DFT results

When YCo2B2C (I4/mmm) is calculated with PBEsol+DMFT, the calculated band gap Eg is 0.00 eV.
We ran HISS on Cs2InCrI5Cl (I4mm) (remark: not the ground state) and found that its calculated band gap Eg is 1.32 eV.
We ran HSE06 on monoclinic In3Al2N3P2 (Cm) and found that its calculated band gap Eg is 0.48 eV.
When the (100) monoclinic Sc5GeSe5 surface (C2/m) (17.1 Å slab) is calculated with HSE03, the calculated band gap Eg is 0.00 eV.
When the (100) monoclinic Pt3Pd7 surface (C2/m) (6.9 Å slab) is calculated with LDA, the calculated band gap Eg is 0.00 eV.
When the (100) orthorhombic YCu2Zn surface (Pnma) (10.2 Å slab) is calculated with HSE06, the calculated band gap Eg is 0.00 eV.
When a two-dimensional structure of hexagonal SnZnTe2 (P6_3mc) (2 monolayers) is calculated with HISS, the calculated band gap Eg is 0.64 eV.
We ran HISS on the (11-20) rhombohedral ZnInAsSe surface (R3m) (4.2 Å slab) and found that its calculated band gap Eg is 2.95 eV.
When the (11-20) rhombohedral InAl3BAs5 surface (R3m) (3.9 Å slab) is calculated with HSE06, the calculated band gap Eg is 2.15 eV.
We ran HSE06 on MnFePt2Ni8 (C2/m) and found that its calculated band gap Eg is 0.00 eV.
When the (10-10) hexagonal ScZn2 surface (P6_3/mmc) (13.5 Å slab) is calculated with vdW-DF-C09, the calculated band gap Eg is 0.00 eV.
We ran HSE12s+SOC on the (110) surface of Ru4RhAl5 (P4/mmm) (8.4 Å film) and found that its calculated band gap Eg is 0.00 eV.
When the (100) tetragonal SrCaTi2O6 surface (I-42m) (5.4 Å slab) is calculated with HSE06, the calculated band gap Eg is 4.76 eV.
We ran HSE12 on triclinic AlGa3Se2S2Te2 (P1) and found that its calculated band gap Eg is 3.03 eV.
When the (001) orthorhombic Pb3SeTe2 surface (Immm) (13.4 Å slab) is calculated with HSE06, the calculated band gap Eg is 0.95 eV.
When the (0001) rhombohedral Fe2Co2Al surface (R-3m) (4.1 Å slab) is calculated with r2SCAN, the calculated band gap Eg is 0.00 eV.